Calculated properties

According to HSE06 on r2SCAN geometries, an O atom (bonded to 1 In and 2 Ga; 2.73 Å from the defect) at interstitial H (charge -1; as H on metal; nearest metals Ga at 1.6 Å, In at 2.1 Å, Ga at 2.8 Å, Ga at 2.8 Å and Ga at 2.8 Å) in a-InGaO (In:Ga = 1:2) (remark: such values missed their lab check; a learned potential made the glass; usually not the lowest form at this charge) has a ¹⁷O quadrupolar coupling constant C_Q of 3.27 MHz. At the rev-vdW-DF2 level, CH3Cl* on Al-terminated Ni2Al3(10-11) (remark: this method missed its lab check) shows an energy of adsorption (negative = exothermic) of -0.45 eV and a formation energy (gas-phase references: CH4, HCl, H2) of 0.39 eV. According to DFT-HSE06, Mn_Ga-N_i in GaN (charge 0, spin 5/2, about C1 symmetry, nucleus: Mn with 5 N at 1.89 to 2.07 Å, part of the defect and with the most spin) (remark: transition-metal guests' couplings missed their lab check; a state with opposed spins is lower; not HSE06's ground state; the orbital term is left out, and may be large) has a ⁵⁵Mn principal hyperfine coupling constant of smallest magnitude of -57.5 MHz, a ⁵⁵Mn A-tensor principal component (middle by magnitude) of -85.3 MHz, a strongest principal component of the manganese-55 hyperfine interaction of -124 MHz and a core-polarization contribution to the ⁵⁵Mn isotropic hyperfine constant of -191 MHz. According to r2SCAN+rVV10, a polar Pca2_1 Hf0.5Zr0.5O2(001) slab between two RuAl(110) electrodes held at the same potential (8 cation planes thick, ordered alloy, CsCl-type RuAl strained to fit the film, abrupt single-domain model, polarization counted from cubic fluorite, with 1/2 O removed and 1/2 N added for each outermost cation at its top interface, polarized away from the top interface, at the interface that the polarization points away from) (remark: not checked against measurements) has a maximum height of the film's O atoms above its outermost cation plane of 1.73 Å. At the TASK level, interstitial O near the interface of amorphous Al2O3 on amorphous InGaZnO4 (4.4 Å into the amorphous InGaZnO4 from interface 1, bonded to 2 O at charge +2, bonded to 2 Ga + 1 Zn at charge -2) (remark: one site in one model; a metastable level in HSE06; the glass itself may hold the carrier; the defect moves or rebonds away from this site; not converged with the cell's size; the same calculation in HSE06 missed its lab check) shows an Et − Ev (0/-1), a-InGaZnO4 of 0.70 eV. According to PBEsol + non-self-consistent spin-orbit coupling on rescaled r2SCAN geometries, a free-standing 2.99 nm thick (10-10) film of Pt2Al3 in P-3m1 (25 atomic layers, both faces Al-terminated, 300 K, current along [1-210]) (remark: not checked against measurements) has a conductance per unit width in the ballistic limit of 16.0 G₀/nm, a ballistic electrical conductance divided by cross-section area of 0.416 ×10¹⁵ S/m², a ballistic conductance per unit area relative to bulk of 0.870 and a conductivity relative to bulk at the same constant relaxation time of 0.771. According to r2SCAN+rVV10, Sn-alloyed polar Pca2₁ HfO2 with Sn on 6.25% of cation sites (clamped to the polar phase's (001) plane at +2% biaxial strain, in its own lowest orientation, one quasi-random Hf30Sn2O64 cell) (remark: not checked against measurements) has an energy relative to the polar orthorhombic Pca2_1 film of -14.0 meV per formula unit. At the PBEsol on HSE06 geometries level, the Os_Si defect in beta-Si3N4 in No. 176 (charge +2, spin 1, about Cs symmetry, nucleus: Si with 4 N at 1.71 to 1.76 Å, 3.02 Å from the atom with the most spin, mean of 2 alike) (remark: the ground state is unsure) shows a Voronoi spin population of the atom of 0.013 electrons. According to r2SCAN+rVV10, the reaction O-H* + Y(MeCp)3 → O-Y(MeCp)2* + MeCpH (first ligand exchange) on hydroxylated α-Al2O3(0001), with 15.3 bridging OH per nm² (1.37 nm² cell) has an E_HOMO (slab, vs. vacuum, before reaction) of -5.57 eV, a slab LUMO energy relative to vacuum before the reaction step of -0.60 eV, a change in the supercell dipole moment along the outward surface normal from the pre-reaction surface to the TS of -0.22 e Å and a q_Hirshfeld(reacting H) at the TS of 0.06 e. According to PBEsol on r2SCAN+rVV10 geometries, Hf-doped rock-salt MgO with 2 Mg vacancies (2 Hf for Mg in 16 formula units) (lowest arrangement found, stress-free, space group C2/m, pseudocubic axes a ≤ b ≤ c) (remark: not checked against measurements) has a ⟨Z*aa⟩ of O of -2.10 e, a mean O BEC along b of -2.07 e and a mean Z*cc(O) of -2.07 e. According to PBE0-D3(BJ) on r2SCAN+rVV10 geometries, the reaction Si-CH3 + H2S → Si-SH + CH4 of one molecule with one Si-CH3 bond in Si22C22O33H66 model of organosilicate glass (SiCOH) with a methyl-to-silicon ratio of 1 (at one 1.85 Å bond picked as typical, with the attacked Si bonded to 3 O and 1 C, and the leaving C to 3 H and 1 Si at angles of 110°, 111° and 112° to the bond) (remark: not checked against measurements; the glass is a bond-switching model) has a relative energy ΔE of the reactant complex (free gas + empty glass = 0) of -0.44 eV. According to PBEsol on r2SCAN geometries, Zn diffusion by exchange with a vacancy in IrSi in No. 62 (on Si's site, paired with a vacancy of Si, axes b < a < c) (remark: not checked against measurements) has an Eb(solute–vacancy), with Eb > 0 for attraction of 0.13 eV. At the LAK on r2SCAN geometries level, an O atom (bonded to 1 Ga and 2 Zn; 1.96 Å from the defect) at an O vacancy (charge +2; the missing O was bonded to 2 Ga and 1 Zn; nearest metals Ga at 1.9 Å, Ga at 2.0 Å, Zn at 2.0 Å, Zn at 3.2 Å and Ga at 3.3 Å) in a-GaZnO (Ga:Zn = 2:1) (remark: such values missed their lab check; a learned potential made the glass; includes a lasting rearrangement of the glass) shows a ¹⁷O quadrupolar coupling constant C_Q of 5.05 MHz. According to ωB97M-V/C-PCM//B3LYP-D4, hydrolytic cleavage of the Ge–O bond in a Ge(OH)3-OSiH3 cluster representing the oxide of SiGe in water (no further explicit waters, etchant at 1 mol/L, direct path with no adduct) (remark: this method missed its lab check) has a Δ‡G at 25 °C (greatest increase from the reactants or any preceding local minimum) of 103.1 kJ/mol and a log10 of the Eyring rate constant per bond (s⁻¹) in pure water at 25 °C of -5.3. At the HSE06 (relaxed in HSE06) level, an O vacancy holding one H in amorphous In2O3 (in cells of 150 atoms) (remark: a learned potential made the glass; not checked against measurements; leaves out levels buried in the valence band; some of its traps are shallow in r2SCAN, and may ionise in a larger cell) shows a σ of the occupied KS defect level over sites, charge -1 of 0.21 eV. At the r2SCAN+rVV10 level, H-adsorbed cubic TaN(100) (θ = 15.6 H/nm², initially adsorbate-free surface) (0.77 nm² cell) (remark: a rebuilt layer, which a real surface needn't reach; r2SCAN+rVV10's magnetism here may be an artefact; the slab may be too thin; the starting surface has a lower form) shows a mean Bader charge per added hydrogen atom bonded to 2 Ta of -0.48 e and a ⟨d(H–Ta)⟩ for added H bonded to 2 Ta of 1.936 Å. At the r2SCAN+rVV10 level, the band of the skeletal bend at CH bonded to two C and Co (mixed with the bend of CH bonded to two C and Co; the higher in wavenumber of 2 such; one mode per cell) at the reacting site after the step CoCp(CO)2 → Co(C5H5)(CO)* + CO* on pristine Ir(111) (1.0 nm² cell) (remark: not checked against measurements; the product may have lower forms) shows an integrated IR absorption intensity per cell, polarised along the surface normal of 0.7 km/mol. According to HISS, N_C-O_C in 4H-SiC (on the hexagonal site of C and the quasi-cubic site of C, net spin 1 μB at charge 0 and 0 μB at charge -1, in a metastable form at charge -1) (remark: one charge is never the lowest (negative U); this method missed its lab check) has a trap level Et − Ev (0/-) of 3.50 eV and a trap depth Ec − Et (0/-) of 0.18 eV. At the DFT-HSE06 level, the Rh_Mg defect in ordered Mg0.125Zn0.875Se in No. 216 (an ordered alloy) (remark: less sure for a partly filled d or f shell; the host's gap may be too narrow) shows a trap level Et − Ev (+/0) of 0.37 eV, a trap depth Ec − Et (+/0) of 2.13 eV, a trap level Et − Ev (0/-) of 2.11 eV and a trap depth Ec − Et (0/-) of 0.39 eV. At the r2SCAN molecular dynamics level, the recoil ejection of O from the surface of initially bare Cu(111), then modified (added O: 9.1 per nm²) (kick along the outward normal to the O atom, which has 4 O-Cu bonds to the surface and lies 1.45 Å below the highest atom, 0.66 nm² cell at 0 K) (remark: this method missed its lab check on differences between elements' cohesive energies) shows a threshold energy for recoil ejection of 7.12 eV and a ratio of the recoil energy threshold to the removal energy with atoms held fixed of 1.19. According to r2SCAN+rVV10//rev-vdW-DF2, Al(hfac)I adsorbed on Al/Cu-terminated θ-CuAl2(101) (hfac: hexafluoroacetylacetonate) (remark: the same calculation in rev-vdW-DF2 missed its lab check) has an E_form (ref. Al(s), HI(g), H2O(g), CH4(g), HF(g), H2(g)) of 5.69 eV. According to r2SCAN with HSE06 band edges, the Re_Ti defect in tetragonal perovskite PbTiO3 has a most positive stable charge of 3 e and a lowest stable charge state of 0.00 e. According to PBE0-D3(BJ)//ωB97X-D3(BJ), the ligand redistribution Hf(CH3)3Cl(g) + Al(CH3)3(g) → Hf(CH3)4(g) + Al(CH3)2Cl(g) (remark: not checked against measurements) has a ΔH of reaction at 298 K of 42.0 kJ/mol. According to ωB97M-V/SMD//B3LYP-D4, H3PO4-assisted hydrolysis of the Si–N bond in the SiBN cluster model SiF3-NHBH2 in aqueous solution (3 further explicit waters, etchant at 1 mol/L, associative path) (remark: this method missed its lab check; the change with temperature is unreliable; ωB97M-V's Si-N barriers are far below those from measured etch rates) has a Δ‡G at 80 °C (greatest increase from the reactants or any preceding local minimum) of 80.4 kJ/mol, a log₁₀(k_TST/s⁻¹) per bond (80 °C, [etchant] = 1 M) of 1.0, a Δ‡G at 160 °C (greatest increase from the reactants or any preceding local minimum) of 98.0 kJ/mol and a log₁₀(k_TST/s⁻¹) per bond (160 °C, [etchant] = 1 M) of 1.1. According to r2SCAN ΔSCF, Ga_Al-S_N in AlN (charge +1, atom: S with 3 Al at 2.20 to 2.26 Å and 1 Ga at 2.23 Å, part of the defect) (remark: such values missed their lab check, which had only other elements) has a S 2p core-level binding energy shift relative to substitutional S on the N site in charge state +1 of -0.02 eV, a S 2p BE shift due to initial-state effects, relative to the S-on-N defect at q = +1 of 0.08 eV and a final-state screening term in ΔEB(S 2p) relative to S_N(q = +1) of -0.10 eV. According to rev-vdW-DF2, SiH3N(CH3)2 adsorbed on the Si-terminated NiSi2(111) surface pre-covered by 8.7 Cl nm⁻² (1.15 nm² cell) (remark: the surface itself rearranges) has a d_C–N of the adsorbed species of 1.45 Å, a d_N–Si of the adsorbed species of 1.74 Å and a length of the longest Si-H bond within the adsorbed species of 1.50 Å. At the optB88-vdW//rev-vdW-DF2 level, the reaction HCOOH* → HCO* + OH* on Mo(321) precovered with 1.8 acac per nm² (1.67 nm² cell, acac: acetylacetonate) (remark: the same calculation in rev-vdW-DF2 missed its lab check on clean surfaces' barriers; the layer has a lower arrangement that the search missed; the clean surface's cell may differ in width) shows a transition-state energy relative to that on the clean surface, both referenced to the gas phase of 0.03 eV. According to r2SCAN+rVV10, polar orthorhombic (Pca21) Hf0.5Zr0.5O2 with Ba on 3.12% of the cation sites and compensating vacancies on 1.56% of the O sites ((111) film at +1% biaxial strain, one quasi-random Zr16Hf15BaO63 cell, uniform polarization reversal with oxygen crossing the cation planes, through Pbcm) has an average anion displacement relative to the cations of 0.697 Å and a Z* of an anion averaged over its travel of -2.04 e. According to HSE06 ΔSCF on r2SCAN geometries, Sc_Zr-H_i in monoclinic ZrO2 (charge 0, atom: Sc with 7 O at 2.10 to 2.21 Å and 1 H at 2.24 Å, part of the defect) (remark: such values missed their lab check, which had only other elements) has a Sc 2p core-level binding energy shift relative to substitutional Sc on the Zr site in charge state -1 of 0.29 eV. According to RPBE + transition-state theory with a kT/h prefactor, an O vacancy near the interface of amorphous HfO2 on amorphous SiO2 (model 2) (5.3 Å into the amorphous SiO2 from interface 1, total charge 0, reaction: Si-Si + H2O → Si-OH + H-Si) (remark: one path at one site in one model; not checked against measurements) has a lg(kf/s⁻¹), ZPE-corrected, at 125 °C of 2.8, a lg(kf/s⁻¹), ZPE-corrected, at 400 °C of 7.1, a log10 k_−1 (k_−1 in s⁻¹, reverse step, ZPE-corrected) at 125 °C of -16.1 and a log10 k_−1 (k_−1 in s⁻¹, reverse step, ZPE-corrected) at 400 °C of -4.0. According to r2SCAN-D4//ωB97X-D3(BJ), the gas-phase dissociative electron attachment e⁻ + MoCl2(NCMe) → MoCl(NCMe)⁻ (rearranged) + Cl (NCMe: acetonitrile) (remark: not checked against measurements) has a thermochemical onset at 0 K of 2.82 eV. At the DFT-r2SCAN level, the N_O defect in anatase TiO2 in No. 141 (net spin 2 μB at charge +3 and 1 μB at charge +2, in a metastable form at charge +3) (remark: one charge is never the lowest (negative U); a lower electronic state was found; one vibration describes it poorly; such values missed their lab check) shows an effective phonon energy ħΩ in charge state +3, along the +3/+2 configuration coordinate of 24 meV, a Huang–Rhys factor in charge state +2, starting from the geometry of charge state +3 of 45 and an effective phonon energy ħΩ in charge state +2, along the +3/+2 configuration coordinate of 28 meV.